Simulation summary

* tetragonal Ni$_{4}$AgAl$_{5}$ (110) [P4/mmm, #123], 4.1-Å-thick slab: DFT (r2SCAN) (remark: doubtful) density of states within about 0.2 eV of the Fermi energy 0.513 states/eV per atom
* HfPt7 [I4/mmm]: hybrid DFT (HSE06) density of states within about 0.2 eV of the Fermi energy 0.666 states/eV per atom
* tetragonal W$_{3}$Mo (100) [P4/nmm, #129], 9.4-Å-thick slab: r2SCAN+SOC density of states within about 0.2 eV of the Fermi energy 0.993 states/eV per atom
* orthorhombic Ta$_{3}$Nb$_{2}$C$_{5}$ (010) [Immm, #71], 6.7-Å-thick slab: DFT (r2SCAN) (remark: doubtful) density of states within about 0.2 eV of the Fermi energy 0.286 states/eV per atom
* hexagonal VPd$_{3}$ (0001) [P6$_{3}$/mmc, #194], 6.6-Å-thick slab: DFT (r2SCAN) density of states within about 0.2 eV of the Fermi energy 0.703 states/eV per atom, spin polarisation in the vicinity of the Fermi level 58.37 %, highest spin magnetic moment among all atomic sites 2.111 μ_B
* NbRhAl$_{2}$, (110) film, roughly 8 angstroms thick, using the ordered phase's crystallographic axes, outermost aluminum atoms replaced by copper: HISS density of states within about 0.2 eV of the Fermi energy 0.533 states/eV per atom
* monoclinic Au$_{2}$CuSn$_{4}$ (110) [C2/m, #12], 11.6-Å-thick slab: GAM density of states within about 0.2 eV of the Fermi energy 0.424 states/eV per atom
* Pt2Ni3 [I4/mmm], (101) surface, 7.9 Å film: DFT (r2SCAN) density of states within about 0.2 eV of the Fermi energy 0.979 states/eV per atom, spin polarisation in the vicinity of the Fermi level -52.24 %, highest spin magnetic moment among all atomic sites 1.048 μ_B
* monoclinic Ir$_{2}$Sn$_{3}$ (010) [C2/c, #15], 9.0-Å-thick slab: DFT-PBEsol density of states within about 0.2 eV of the Fermi energy 0.408 states/eV per atom
* Au5Cu [P4/mmm], (110) surface, 8.1 Å film: AM05 density of states within about 0.2 eV of the Fermi energy 0.297 states/eV per atom
* tetragonal Zr$_{3}$Fe [P4/mmm, #123]: TM density of states within about 0.2 eV of the Fermi energy 1.019 states/eV per atom, average v$_{F}$ 3.299 10⁵ m/s, spin polarisation in the vicinity of the Fermi level 3.21 %, highest spin magnetic moment among all atomic sites 0.963 μ_B
* rhombohedral SrMgZn$_{2}$ (11-20) [R-3m, #166], 6.9-Å-thick slab: TASK density of states within about 0.2 eV of the Fermi energy 0.608 states/eV per atom
* trigonal ZrTiNb$_{2}$N$_{4}$ (11-20) [P3m1, #156], 4.5-Å-thick slab: DFT (r2SCAN) density of states within about 0.2 eV of the Fermi energy 0.567 states/eV per atom
* PtNi3 [R-3m], (11-20) surface, 6.5 Å film: DFT-PBEsol density of states within about 0.2 eV of the Fermi energy 1.713 states/eV per atom, spin polarisation in the vicinity of the Fermi level -68.08 %, highest spin magnetic moment among all atomic sites 0.826 μ_B
* orthorhombic La$_{5}$PAs$_{4}$ [Immm, #71]: vdW-DF3-opt1 density of states within about 0.2 eV of the Fermi energy 0.095 states/eV per atom
* tetragonal BaAu$_{2}$Ga$_{2}$ (100) [I4/mmm, #139], 4.5-Å-thick slab: DFT (r2SCAN) density of states within about 0.2 eV of the Fermi energy 0.637 states/eV per atom